Relaxed structures from a DFT study of the reaction O-InMe2* + tBuOH → O-InMe(OtBu)* + CH4 (co-reactant's ligand exchange; following O-H* + InMe3 → O-InMe2* + CH4; the grafted In is bonded to one O and one OH of the surface) on α-cristobalite SiO2(101) with 4.9 single silanols per nm²

They can include metastable forms, forms that only their symmetry keeps from distorting, and reference structures, such as a clean host or a free molecule. Many lattices were held, and may come from another functional. Learned potentials proposed many of the starting structures, and made any amorphous part.

A slab (6 C, 31 H, 1 In, 65 O and 32 Si atoms), relaxed in r2SCAN+rVV10 with the first 40 atoms held:
135
Lattice="12.8567 0 0 -2.0524 12.6918 0 0 0 25" pbc="T T F"
H 7.08 2.814 6
H 3.353 5.987 6
H -0.375 9.16 6
H 8.755 12.333 6
H 1.73 0.184 6.474
H 10.859 3.357 6.474
H 7.132 6.53 6.474
H 3.405 9.703 6.474
O 5.86 1.102 7.332
O 2.133 4.275 7.332
O 11.262 7.448 7.332
O 7.535 10.621 7.332
Si 6.589 2.542 7.355
Si 2.862 5.715 7.355
Si -0.866 8.888 7.355
Si 8.264 12.061 7.355
Si 2.254 0.294 7.843
O 9.266 0.518 7.774
Si 11.383 3.467 7.843
O 5.539 3.691 7.774
Si 7.656 6.64 7.843
O 1.812 6.864 7.774
Si 3.929 9.813 7.843
O 10.942 10.037 7.774
O 0 2.816 7.898
O 9.129 5.989 7.898
O 5.402 9.162 7.898
O 1.675 12.335 7.898
Si 5.232 0.017 8.345
O 2.383 1.84 8.29
Si 1.505 3.19 8.345
O 11.512 5.013 8.29
Si 10.634 6.363 8.345
O 7.785 8.186 8.29
Si 6.907 9.536 8.345
O 4.058 11.358 8.29
O 7.806 2.577 8.414
O 4.078 5.75 8.414
O 0.351 8.923 8.414
O 9.48 12.096 8.414
Si 10.777 11.239 8.848
Si 9.106 1.718 8.857
O 10.408 2.675 8.867
Si 5.377 4.891 8.858
O 6.681 5.846 8.867
Si 1.652 8.069 8.861
O 2.959 9.017 8.864
O -0.776 12.192 8.867
O 5.28 0.653 9.824
O 1.512 3.826 9.827
O 10.654 6.999 9.827
O 6.941 10.175 9.823
O 10.538 10.664 10.338
O 8.918 1.15 10.36
O 5.175 4.329 10.361
O 1.461 7.542 10.38
Si 4.569 0.385 11.245
O 9.184 5.325 11.228
O 5.473 8.49 11.211
Si 6.249 9.914 11.248
O 1.724 11.669 11.169
O 0.036 2.173 11.253
Si 0.838 3.584 11.268
Si 9.967 6.746 11.258
O 3.561 1.614 11.541
O -0.162 4.809 11.604
O 8.939 7.951 11.582
O 5.22 11.116 11.567
Si 9.36 1.35 11.907
Si 5.618 4.522 11.91
Si 1.898 7.774 11.928
Si 11.036 10.861 11.863
O -0.354 10.243 12.064
O 10.835 0.757 12.183
O 7.101 3.941 12.162
O 3.372 7.167 12.195
O 9.459 2.915 12.3
O 5.709 6.086 12.31
O -1.711 12.424 12.266
O 5.714 0.391 12.398
Si 12.389 1.125 12.394
O 2.002 3.59 12.391
Si 8.651 4.309 12.384
O 11.114 6.775 12.399
Si 4.932 7.496 12.383
O 2 9.326 12.355
O 7.397 9.939 12.392
Si 1.169 10.728 12.392
Si 3.312 2.694 12.723
Si -0.405 5.931 12.75
Si 8.72 9.072 12.733
Si 4.987 12.223 12.728
O 8.3 0.541 12.83
O 4.577 3.701 12.841
O 0.844 6.952 12.849
O 9.99 10.07 12.825
O 8.894 5.03 13.831
O 5.229 8.236 13.814
O 1.316 11.546 13.751
O -0.204 1.794 13.858
H 3.2 0.948 14.096
O 2.952 1.89 14.093
H 6.147 8.178 14.121
H 4.993 10.49 14.131
O 4.718 11.421 14.137
H 0.72 1.77 14.157
H 9.803 4.983 14.162
O -0.752 5.205 14.169
O 8.386 8.335 14.152
H -0.362 4.338 14.332
H 8.697 7.425 14.252
H -1.18 9.36 14.847
H -0.076 11.506 15.05
H 10.328 11.504 15.149
H 2.028 8.602 15.153
H 5.328 1.109 15.451
In 2.415 11.241 15.586
H 3.685 8.822 15.737
C 2.649 9.133 15.877
C -1.096 9.298 15.937
O 0.004 11.466 16.023
H -0.176 8.764 16.186
C 10.466 11.432 16.232
C 4.963 0.506 16.285
H 10.911 8.713 16.301
C -1.103 10.688 16.561
H 9.601 10.904 16.642
H 10.492 12.442 16.647
H 4.083 0.989 16.712
H 2.332 8.86 16.886
H 5.748 0.447 17.04
C -0.858 10.628 18.057
H 0.091 10.128 18.268
H 11.2 10.069 18.549
H -0.824 11.635 18.479

A slab (6 C, 31 H, 1 In, 65 O and 32 Si atoms), relaxed in r2SCAN+rVV10 with the first 40 atoms held:
135
Lattice="12.8567 0 0 -2.0524 12.6918 0 0 0 25" pbc="T T F"
H 7.08 2.814 6
H 3.353 5.987 6
H -0.375 9.16 6
H 8.755 12.333 6
H 1.73 0.184 6.474
H 10.859 3.357 6.474
H 7.132 6.53 6.474
H 3.405 9.703 6.474
O 5.86 1.102 7.332
O 2.133 4.275 7.332
O 11.262 7.448 7.332
O 7.535 10.621 7.332
Si 6.589 2.542 7.355
Si 2.862 5.715 7.355
Si -0.866 8.888 7.355
Si 8.264 12.061 7.355
Si 2.254 0.294 7.843
O 9.266 0.518 7.774
Si 11.383 3.467 7.843
O 5.539 3.691 7.774
Si 7.656 6.64 7.843
O 1.812 6.864 7.774
Si 3.929 9.813 7.843
O 10.942 10.037 7.774
O 0 2.816 7.898
O 9.129 5.989 7.898
O 5.402 9.162 7.898
O 1.675 12.335 7.898
Si 5.232 0.017 8.345
O 2.383 1.84 8.29
Si 1.505 3.19 8.345
O 11.512 5.013 8.29
Si 10.634 6.363 8.345
O 7.785 8.186 8.29
Si 6.907 9.536 8.345
O 4.058 11.358 8.29
O 7.806 2.577 8.414
O 4.078 5.75 8.414
O 0.351 8.923 8.414
O 9.48 12.096 8.414
Si 9.109 1.72 8.856
O 10.408 2.678 8.867
Si 5.378 4.895 8.854
O 6.682 5.849 8.866
Si 1.65 8.066 8.854
O 2.956 9.019 8.865
Si 10.777 11.236 8.853
O -0.776 12.191 8.866
O 5.224 0.645 9.836
O 1.518 3.839 9.818
O 10.655 7.002 9.826
O 6.963 10.179 9.819
O 10.545 10.648 10.338
O 8.938 1.156 10.367
O 5.186 4.347 10.362
O 1.457 7.494 10.353
O 0.059 2.168 11.23
O 9.175 5.343 11.227
O 5.444 8.526 11.194
Si 6.258 9.926 11.235
Si 4.537 0.419 11.284
Si 0.84 3.591 11.256
Si 9.97 6.757 11.259
O 1.687 11.707 11.266
O 5.247 11.152 11.529
O 3.578 1.664 11.643
O -0.189 4.798 11.577
O 8.945 7.964 11.583
Si 9.398 1.374 11.908
Si 5.633 4.568 11.904
Si 1.904 7.728 11.893
Si 11.043 10.847 11.868
O -0.356 10.207 12.071
O 10.866 0.789 12.209
O 7.103 3.953 12.167
O 3.382 7.123 12.159
O -1.691 12.415 12.229
O 9.468 2.938 12.298
O 5.764 6.138 12.288
O 2.026 9.287 12.275
O 5.733 0.406 12.394
Si 12.438 1.124 12.385
O 1.988 3.628 12.385
Si 8.652 4.327 12.384
O 11.115 6.771 12.402
Si 4.925 7.513 12.358
O 7.383 9.939 12.398
Si 1.165 10.665 12.421
Si -0.408 5.912 12.736
Si 8.717 9.078 12.738
Si 5.018 12.263 12.672
O 8.332 0.561 12.836
Si 3.312 2.784 12.798
O 4.575 3.805 12.848
O 0.854 6.921 12.829
O 9.977 10.083 12.829
O -0.113 1.791 13.839
O 8.887 5.044 13.834
O 5.176 8.277 13.794
O 1.336 11.32 13.853
H 0.815 1.762 14.132
H 6.081 8.192 14.134
O 8.362 8.335 14.147
H 5.037 10.48 14.052
O 4.741 11.408 14.08
O 2.952 2.137 14.224
H 9.781 4.952 14.195
O -0.741 5.177 14.154
H -0.346 4.309 14.305
H 8.698 7.436 14.259
H 3.653 1.594 14.715
H 6.46 2.753 14.961
H 10.516 2.225 15.079
In 2.741 11.48 15.307
O 4.79 0.81 15.452
H 4.963 3.458 15.587
H 8.964 2.875 15.677
C 9.988 2.618 15.947
C 5.859 2.899 15.864
H 7.402 0.636 16.028
H 3.06 8.91 16.004
H 10.502 3.509 16.31
C 5.486 1.549 16.47
H 6.437 3.498 16.574
C 3.151 9.826 16.589
H 9.981 1.863 16.734
C 6.747 0.802 16.888
H 4.166 9.911 16.979
H 3.634 2.235 17.344
H 4.447 12.524 17.338
H 2.444 9.801 17.418
H 7.308 1.37 17.635
C 4.551 1.732 17.662
H 4.282 0.759 18.088
H 5.022 2.329 18.448

A slab (6 C, 31 H, 1 In, 65 O and 32 Si atoms), relaxed in r2SCAN+rVV10 with the first 40 atoms held:
135
Lattice="12.8567 0 0 -2.0524 12.6918 0 0 0 25" pbc="T T F"
H 7.08 2.814 6
H 3.353 5.987 6
H -0.375 9.16 6
H 8.755 12.333 6
H 1.73 0.184 6.474
H 10.859 3.357 6.474
H 7.132 6.53 6.474
H 3.405 9.703 6.474
O 5.86 1.102 7.332
O 2.133 4.275 7.332
O 11.262 7.448 7.332
O 7.535 10.621 7.332
Si 6.589 2.542 7.355
Si 2.862 5.715 7.355
Si -0.866 8.888 7.355
Si 8.264 12.061 7.355
Si 2.254 0.294 7.843
O 9.266 0.518 7.774
Si 11.383 3.467 7.843
O 5.539 3.691 7.774
Si 7.656 6.64 7.843
O 1.812 6.864 7.774
Si 3.929 9.813 7.843
O 10.942 10.037 7.774
O 0 2.816 7.898
O 9.129 5.989 7.898
O 5.402 9.162 7.898
O 1.675 12.335 7.898
Si 5.232 0.017 8.345
O 2.383 1.84 8.29
Si 1.505 3.19 8.345
O 11.512 5.013 8.29
Si 10.634 6.363 8.345
O 7.785 8.186 8.29
Si 6.907 9.536 8.345
O 4.058 11.358 8.29
O 7.806 2.577 8.414
O 4.078 5.75 8.414
O 0.351 8.923 8.414
O 9.48 12.096 8.414
Si 9.106 1.72 8.852
O 10.408 2.676 8.865
Si 5.376 4.89 8.857
O 6.68 5.845 8.867
Si 1.649 8.069 8.857
O 2.961 9.013 8.867
Si 10.781 11.239 8.85
O -0.775 12.195 8.865
O 5.291 0.648 9.824
O 1.534 3.836 9.82
O 10.643 7.004 9.828
O 6.921 10.158 9.833
O 10.574 10.666 10.345
O 8.927 1.152 10.356
O 5.167 4.307 10.351
O 1.426 7.538 10.368
Si 4.597 0.359 11.248
O 0.068 2.163 11.218
O 9.183 5.329 11.228
O 1.794 11.623 11.191
Si 0.865 3.575 11.257
Si 9.978 6.742 11.27
O 5.518 8.478 11.288
Si 6.279 9.91 11.289
O 3.561 1.566 11.54
O -0.147 4.785 11.598
O 8.957 7.94 11.641
O 5.258 11.117 11.625
Si 9.402 1.368 11.889
Si 5.625 4.486 11.896
Si 1.901 7.73 11.906
Si 11.096 10.874 11.865
O 7.112 3.9 12.125
O 3.368 7.08 12.097
O -0.297 10.253 12.069
O 10.871 0.76 12.156
O 9.5 2.931 12.284
O 5.713 6.045 12.303
O -1.658 12.441 12.251
O 5.746 0.4 12.397
Si 12.425 1.127 12.368
O 2.026 3.565 12.383
Si 8.65 4.302 12.371
O 11.138 6.746 12.395
Si 4.912 7.445 12.386
O 2.037 9.269 12.374
O 7.461 9.962 12.393
Si 1.231 10.69 12.421
Si 3.325 2.653 12.717
Si 5.032 12.262 12.746
O 8.353 0.571 12.832
O 4.599 3.649 12.835
Si -0.39 5.896 12.752
Si 8.783 9.101 12.756
O 10.05 10.095 12.827
O 0.864 6.913 12.85
O -0.183 1.82 13.827
O 8.838 5.013 13.829
O 5.172 8.14 13.829
O 1.424 11.493 13.784
H 3.17 0.896 14.075
H 0.738 1.786 14.133
O 2.959 1.849 14.086
H 9.746 5.038 14.165
O -0.722 5.154 14.164
O 8.557 8.458 14.24
O 4.767 11.573 14.204
H -0.417 4.243 14.262
H 8.406 7.504 14.277
H 4.473 8.164 14.491
H 5.508 11.019 14.649
H 7.883 12.376 14.794
H 2.62 8.603 15.041
H 7.022 9.562 15.039
H 9.066 11.078 15.063
In 2.782 11.297 15.388
O 6.487 10.228 15.508
C 8.376 11.767 15.556
H 5.296 1.251 15.72
C 2.936 9.21 15.894
H 3.962 8.98 16.195
H 8.968 12.431 16.193
C 4.84 0.508 16.378
C 7.348 11.012 16.389
H 5.937 12.657 16.398
H 3.825 0.835 16.61
H 2.28 8.968 16.733
H 8.643 9.339 16.827
C 6.41 11.969 17.104
H 5.414 0.453 17.304
C 8.015 10.055 17.364
H 5.627 11.414 17.63
H 6.963 12.561 17.836
H 7.263 9.505 17.936
H 8.649 10.607 18.063

A slab (6 C, 31 H, 1 In, 65 O and 32 Si atoms), relaxed in r2SCAN+rVV10 with the first 40 atoms held:
135
Lattice="12.8567 0 0 -2.0524 12.6918 0 0 0 25" pbc="T T F"
H 7.08 2.814 6
H 3.353 5.987 6
H -0.375 9.16 6
H 8.755 12.333 6
H 1.73 0.184 6.474
H 10.859 3.357 6.474
H 7.132 6.53 6.474
H 3.405 9.703 6.474
O 5.86 1.102 7.332
O 2.133 4.275 7.332
O 11.262 7.448 7.332
O 7.535 10.621 7.332
Si 6.589 2.542 7.355
Si 2.862 5.715 7.355
Si -0.866 8.888 7.355
Si 8.264 12.061 7.355
Si 2.254 0.294 7.843
O 9.266 0.518 7.774
Si 11.383 3.467 7.843
O 5.539 3.691 7.774
Si 7.656 6.64 7.843
O 1.812 6.864 7.774
Si 3.929 9.813 7.843
O 10.942 10.037 7.774
O 0 2.816 7.898
O 9.129 5.989 7.898
O 5.402 9.162 7.898
O 1.675 12.335 7.898
Si 5.232 0.017 8.345
O 2.383 1.84 8.29
Si 1.505 3.19 8.345
O 11.512 5.013 8.29
Si 10.634 6.363 8.345
O 7.785 8.186 8.29
Si 6.907 9.536 8.345
O 4.058 11.358 8.29
O 7.806 2.577 8.414
O 4.078 5.75 8.414
O 0.351 8.923 8.414
O 9.48 12.096 8.414
Si 9.107 1.721 8.85
O 10.408 2.677 8.865
Si 5.376 4.889 8.856
O 6.679 5.847 8.867
Si 1.65 8.069 8.861
O 2.96 9.014 8.865
Si 10.781 11.239 8.851
O -0.775 12.196 8.866
O 5.289 0.653 9.823
O 1.526 3.842 9.819
O 10.643 7.005 9.827
O 6.912 10.162 9.832
O 8.929 1.144 10.349
O 5.18 4.293 10.348
O 10.573 10.665 10.346
O 1.437 7.543 10.374
Si 4.584 0.381 11.246
O 0.056 2.183 11.226
O 9.156 5.358 11.234
O 1.771 11.65 11.193
Si 0.855 3.594 11.258
Si 9.968 6.76 11.266
O 5.48 8.516 11.305
Si 6.248 9.939 11.281
O 3.557 1.598 11.526
O -0.155 4.809 11.594
O 8.955 7.971 11.622
O 5.245 11.161 11.608
Si 9.402 1.379 11.879
Si 5.63 4.488 11.893
Si 1.905 7.754 11.916
Si 11.093 10.882 11.866
O 3.37 7.108 12.123
O -0.304 10.263 12.086
O 10.866 0.767 12.161
O 9.513 2.947 12.246
O 7.115 3.905 12.152
O -1.667 12.45 12.242
O 5.727 6.056 12.26
O 5.731 0.425 12.399
Si 12.42 1.139 12.372
O 2.018 3.591 12.382
Si 8.656 4.31 12.374
O 11.12 6.768 12.4
Si 4.917 7.447 12.399
O 2.033 9.297 12.363
O 7.435 9.997 12.387
Si 1.225 10.714 12.429
Si 3.315 2.676 12.712
Si -0.398 5.922 12.747
Si 8.755 9.133 12.725
Si 5.022 12.295 12.743
O 8.342 0.605 12.828
O 4.593 3.67 12.835
O 0.852 6.938 12.848
O 10.038 10.103 12.828
O -0.181 1.817 13.835
O 8.894 4.992 13.838
O 1.421 11.522 13.787
O 5.113 8.057 13.891
H 3.17 0.915 14.072
H 0.745 1.789 14.129
O 2.937 1.863 14.071
H 9.81 4.963 14.154
O -0.75 5.182 14.158
O 8.403 8.479 14.191
O 4.777 11.598 14.2
H -0.377 4.303 14.3
H 5.998 7.997 14.265
H 8.786 7.62 14.404
H 5.546 11.122 14.659
H 7.927 12.638 14.724
H 9.15 11.382 14.992
H 2.55 8.635 15.094
H 7.244 9.798 15.119
In 2.773 11.313 15.413
O 6.657 10.443 15.545
C 8.461 12.072 15.489
H 5.283 1.291 15.582
C 2.869 9.243 15.941
H 11.112 0.08 16.078
H 3.891 8.966 16.201
H 8.033 0.186 16.308
C 4.87 0.577 16.298
C 7.481 11.319 16.377
H 3.869 0.912 16.572
H 2.214 9.046 16.793
H 8.859 9.733 16.887
C 6.501 12.265 17.049
H 5.496 0.574 17.192
C 8.205 10.449 17.393
H 5.759 11.702 17.621
H 9.084 0.24 17.731
H 7.487 9.898 18.006
H 8.826 11.065 18.049

A slab (6 C, 31 H, 1 In, 65 O and 32 Si atoms), relaxed in r2SCAN+rVV10 with the first 40 atoms held:
135
Lattice="12.8567 0 0 -2.0524 12.6918 0 0 0 25" pbc="T T F"
H 7.08 2.814 6
H 3.353 5.987 6
H -0.375 9.16 6
H 8.755 12.333 6
H 1.73 0.184 6.474
H 10.859 3.357 6.474
H 7.132 6.53 6.474
H 3.405 9.703 6.474
O 5.86 1.102 7.332
O 2.133 4.275 7.332
O 11.262 7.448 7.332
O 7.535 10.621 7.332
Si 6.589 2.542 7.355
Si 2.862 5.715 7.355
Si -0.866 8.888 7.355
Si 8.264 12.061 7.355
Si 2.254 0.294 7.843
O 9.266 0.518 7.774
Si 11.383 3.467 7.843
O 5.539 3.691 7.774
Si 7.656 6.64 7.843
O 1.812 6.864 7.774
Si 3.929 9.813 7.843
O 10.942 10.037 7.774
O 0 2.816 7.898
O 9.129 5.989 7.898
O 5.402 9.162 7.898
O 1.675 12.335 7.898
Si 5.232 0.017 8.345
O 2.383 1.84 8.29
Si 1.505 3.19 8.345
O 11.512 5.013 8.29
Si 10.634 6.363 8.345
O 7.785 8.186 8.29
Si 6.907 9.536 8.345
O 4.058 11.358 8.29
O 7.806 2.577 8.414
O 4.078 5.75 8.414
O 0.351 8.923 8.414
O 9.48 12.096 8.414
Si 9.108 1.72 8.851
O 10.409 2.676 8.866
Si 5.379 4.894 8.853
O 6.682 5.849 8.866
Si 1.65 8.067 8.858
O 2.958 9.016 8.865
Si 10.775 11.236 8.852
O -0.775 12.189 8.867
O 5.246 0.646 9.831
O 1.537 3.823 9.829
O 10.668 7.004 9.823
O 6.931 10.18 9.824
O 10.52 10.657 10.336
O 8.93 1.147 10.354
O 5.199 4.332 10.359
O 1.452 7.502 10.359
O 0.108 2.125 11.234
O 9.21 5.323 11.22
O 5.489 8.494 11.225
O 1.768 11.652 11.249
Si 4.584 0.38 11.281
Si 0.873 3.553 11.269
Si 9.994 6.742 11.258
Si 6.274 9.91 11.265
O 3.583 1.602 11.63
O -0.16 4.751 11.603
O 8.965 7.937 11.597
O 5.246 11.106 11.622
Si 9.422 1.359 11.883
Si 5.669 4.538 11.895
Si 1.919 7.711 11.899
Si 11.067 10.82 11.852
O -0.327 10.171 11.968
O 10.888 0.745 12.137
O 3.398 7.092 12.121
O 7.143 3.93 12.154
O 9.523 2.921 12.277
O 5.776 6.1 12.298
O 2.031 9.257 12.326
O -1.661 12.38 12.259
O 5.778 0.427 12.386
Si 12.447 1.082 12.372
O 2.024 3.577 12.406
Si 8.693 4.302 12.373
O 11.148 6.747 12.392
Si 4.937 7.479 12.371
O 7.436 9.932 12.39
Si 1.174 10.646 12.404
Si -0.385 5.883 12.741
Si 8.751 9.06 12.747
Si 5.051 12.265 12.728
O 8.366 0.573 12.828
Si 3.356 2.732 12.769
O 4.623 3.742 12.836
O 0.883 6.88 12.834
O 10.032 10.042 12.835
O -0.167 1.761 13.837
O 8.931 5.003 13.831
O 5.133 8.207 13.822
O 1.261 11.366 13.801
H 9.849 4.98 14.144
H 0.734 1.679 14.182
O 3.047 2.067 14.217
O -0.74 5.157 14.16
H 6.041 8.215 14.16
O 8.402 8.33 14.163
H 4.716 10.635 14.234
O 4.825 11.596 14.211
H -0.373 4.275 14.3
H 8.707 7.42 14.268
H 3.659 1.38 14.542
H 5.775 2.748 15.049
H 3.49 12.538 15.007
H 7.167 1.644 15.097
H 2.744 8.996 15.457
O 4.872 0.308 15.562
C 6.418 2.158 15.707
In 1.277 11.229 15.867
H -1.311 11.993 15.957
H 1.778 0.694 16.324
C 2.634 9.631 16.339
H 6.948 2.844 16.373
C 5.6 1.164 16.519
C -0.441 12.326 16.527
H 3.613 10.04 16.6
H 3.874 2.453 16.704
H 5.16 12.433 16.766
H 2.283 9.021 17.172
C 4.531 1.858 17.341
C 6.488 0.282 17.381
H -0.645 12.197 17.591
H 3.926 1.13 17.889
H 3.838 12.25 17.942
H 7.04 0.896 18.097
H 5.004 2.524 18.068

A slab (6 C, 31 H, 1 In, 65 O and 32 Si atoms), relaxed in r2SCAN+rVV10 with the first 40 atoms held:
135
Lattice="12.8567 0 0 -2.0524 12.6918 0 0 0 25" pbc="T T F"
H 7.08 2.814 6
H 3.353 5.987 6
H -0.375 9.16 6
H 8.755 12.333 6
H 1.73 0.184 6.474
H 10.859 3.357 6.474
H 7.132 6.53 6.474
H 3.405 9.703 6.474
O 5.86 1.102 7.332
O 2.133 4.275 7.332
O 11.262 7.448 7.332
O 7.535 10.621 7.332
Si 6.589 2.542 7.355
Si 2.862 5.715 7.355
Si -0.866 8.888 7.355
Si 8.264 12.061 7.355
Si 2.254 0.294 7.843
O 9.266 0.518 7.774
Si 11.383 3.467 7.843
O 5.539 3.691 7.774
Si 7.656 6.64 7.843
O 1.812 6.864 7.774
Si 3.929 9.813 7.843
O 10.942 10.037 7.774
O 0 2.816 7.898
O 9.129 5.989 7.898
O 5.402 9.162 7.898
O 1.675 12.335 7.898
Si 5.232 0.017 8.345
O 2.383 1.84 8.29
Si 1.505 3.19 8.345
O 11.512 5.013 8.29
Si 10.634 6.363 8.345
O 7.785 8.186 8.29
Si 6.907 9.536 8.345
O 4.058 11.358 8.29
O 7.806 2.577 8.414
O 4.078 5.75 8.414
O 0.351 8.923 8.414
O 9.48 12.096 8.414
Si 10.78 11.239 8.848
Si 9.106 1.72 8.85
O 10.407 2.677 8.866
Si 5.376 4.888 8.855
O 6.679 5.847 8.868
Si 1.652 8.07 8.862
O 2.961 9.016 8.864
O -0.776 12.195 8.866
O 5.291 0.661 9.819
O 1.522 3.837 9.822
O 10.638 7.003 9.83
O 6.913 10.169 9.83
O 8.931 1.136 10.348
O 5.179 4.282 10.342
O 10.567 10.656 10.339
O 1.453 7.552 10.381
Si 4.576 0.393 11.237
O 0.028 2.209 11.245
O 1.755 11.667 11.172
Si 0.848 3.608 11.264
O 9.15 5.368 11.251
Si 9.963 6.768 11.271
O 5.473 8.523 11.29
Si 6.241 9.947 11.275
O 3.553 1.614 11.515
O -0.142 4.84 11.597
O 8.957 7.987 11.625
O 5.234 11.165 11.604
Si 9.396 1.373 11.88
Si 5.628 4.485 11.885
Si 1.912 7.778 11.925
Si 11.088 10.89 11.855
O -0.311 10.265 12.077
O 10.858 0.759 12.175
O 9.508 2.943 12.234
O 7.111 3.902 12.154
O 5.728 6.057 12.231
O 3.374 7.132 12.156
O -1.664 12.462 12.206
O 5.719 0.429 12.394
Si 12.412 1.14 12.376
O 2.009 3.593 12.39
Si 8.653 4.305 12.379
O 11.116 6.783 12.405
Si 4.932 7.451 12.39
O 2.037 9.326 12.358
O 7.423 10.003 12.388
Si 1.214 10.735 12.412
Si 3.313 2.681 12.71
Si -0.394 5.951 12.75
Si 8.751 9.152 12.724
Si 5.007 12.297 12.742
O 8.331 0.604 12.828
O 4.585 3.682 12.832
O 10.031 10.125 12.827
O 0.85 6.974 12.854
O 1.401 11.56 13.761
O -0.178 1.78 13.852
O 8.889 4.962 13.852
O 5.185 8.049 13.88
H 3.169 0.902 14.046
H 0.752 1.76 14.132
O 2.951 1.856 14.066
H 9.806 4.94 14.163
O -0.744 5.218 14.165
H 6.082 7.973 14.224
O 8.393 8.507 14.195
O 4.75 11.597 14.196
H -0.306 4.381 14.354
H 8.868 7.715 14.469
H 5.519 11.127 14.662
H 7.933 12.638 14.78
H 7.216 9.813 15.123
H 9.134 11.365 15.069
H 3.47 8.689 15.256
In 2.728 11.289 15.401
H 1.713 8.805 15.513
H 5.286 1.248 15.637
O 6.621 10.448 15.555
C 8.441 12.06 15.555
C 2.687 9.192 15.822
H 11.085 0.057 16.164
H 7.998 0.192 16.311
C 4.854 0.528 16.336
C 7.43 11.312 16.413
H 3.853 0.871 16.604
H 2.829 8.997 16.886
H 8.787 9.719 16.956
C 6.441 12.263 17.062
H 5.469 0.494 17.236
C 8.117 10.432 17.446
H 5.679 11.703 17.612
H 9.01 0.231 17.763
H 7.379 9.875 18.028
H 8.715 11.04 18.129

A slab (5 C, 27 H, 1 In, 65 O and 32 Si atoms), relaxed in r2SCAN+rVV10 with the first 40 atoms held:
130
Lattice="12.8567 0 0 -2.0524 12.6918 0 0 0 25" pbc="T T F"
H 7.08 2.814 6
H 3.353 5.987 6
H -0.375 9.16 6
H 8.755 12.333 6
H 1.73 0.184 6.474
H 10.859 3.357 6.474
H 7.132 6.53 6.474
H 3.405 9.703 6.474
O 5.86 1.102 7.332
O 2.133 4.275 7.332
O 11.262 7.448 7.332
O 7.535 10.621 7.332
Si 6.589 2.542 7.355
Si 2.862 5.715 7.355
Si -0.866 8.888 7.355
Si 8.264 12.061 7.355
Si 2.254 0.294 7.843
O 9.266 0.518 7.774
Si 11.383 3.467 7.843
O 5.539 3.691 7.774
Si 7.656 6.64 7.843
O 1.812 6.864 7.774
Si 3.929 9.813 7.843
O 10.942 10.037 7.774
O 0 2.816 7.898
O 9.129 5.989 7.898
O 5.402 9.162 7.898
O 1.675 12.335 7.898
Si 5.232 0.017 8.345
O 2.383 1.84 8.29
Si 1.505 3.19 8.345
O 11.512 5.013 8.29
Si 10.634 6.363 8.345
O 7.785 8.186 8.29
Si 6.907 9.536 8.345
O 4.058 11.358 8.29
O 7.806 2.577 8.414
O 4.078 5.75 8.414
O 0.351 8.923 8.414
O 9.48 12.096 8.414
Si 9.108 1.72 8.854
O 10.408 2.677 8.867
Si 5.378 4.894 8.855
O 6.682 5.849 8.865
Si 1.651 8.066 8.855
O 2.956 9.019 8.865
Si 10.778 11.237 8.854
O -0.775 12.191 8.866
O 5.227 0.642 9.838
O 1.522 3.843 9.816
O 10.653 7.003 9.825
O 6.954 10.181 9.819
O 10.55 10.653 10.341
O 8.934 1.148 10.359
O 5.191 4.343 10.364
O 1.458 7.495 10.354
O 0.081 2.163 11.231
O 9.19 5.336 11.237
O 5.457 8.512 11.194
Si 6.258 9.919 11.238
Si 4.544 0.417 11.288
Si 0.851 3.592 11.255
Si 9.975 6.755 11.261
O 1.699 11.702 11.276
O 5.232 11.129 11.547
O 3.582 1.661 11.641
O -0.184 4.794 11.577
O 8.948 7.959 11.59
Si 9.409 1.362 11.895
Si 5.645 4.558 11.905
Si 1.911 7.724 11.894
Si 11.051 10.849 11.871
O -0.348 10.204 12.071
O 10.88 0.776 12.176
O 7.116 3.949 12.168
O 3.389 7.118 12.152
O -1.677 12.415 12.242
O 9.479 2.923 12.29
O 5.769 6.127 12.292
O 2.031 9.282 12.281
O 5.743 0.411 12.397
Si 12.445 1.122 12.383
O 2.006 3.639 12.377
Si 8.667 4.314 12.389
O 11.127 6.775 12.398
Si 4.933 7.504 12.359
O 7.389 9.941 12.394
Si 1.171 10.66 12.429
Si -0.402 5.909 12.734
Si 8.722 9.08 12.739
Si 5.025 12.26 12.676
O 8.353 0.539 12.82
Si 3.318 2.779 12.798
O 0.864 6.911 12.83
O 9.985 10.081 12.829
O 4.593 3.789 12.855
O -0.133 1.8 13.838
O 8.915 5.012 13.845
O 5.182 8.264 13.796
O 1.337 11.312 13.863
H 0.791 1.772 14.143
O -0.749 5.173 14.148
H 6.089 8.182 14.134
H 5.06 10.517 14.1
O 4.751 11.441 14.106
O 2.941 2.136 14.218
H 9.832 4.979 14.159
O 8.359 8.349 14.153
H -0.354 4.305 14.301
H 8.719 7.465 14.294
H 3.62 1.591 14.74
H 6.14 2.772 14.677
H 7.259 1.452 15.064
In 2.731 11.478 15.327
C 6.61 2.22 15.494
O 4.669 0.795 15.569
H 3.391 8.953 15.951
H 7.241 2.913 16.059
H 4.209 3.29 16.28
C 5.545 1.591 16.388
C 3.17 9.813 16.584
C 4.69 2.672 17.042
H 4.782 12.646 16.993
H 2.308 9.586 17.212
H 4.029 10.04 17.215
C 6.198 0.719 17.453
H 3.91 2.217 17.658
H 5.303 3.319 17.675
H 5.44 0.229 18.072
H 6.837 1.316 18.109
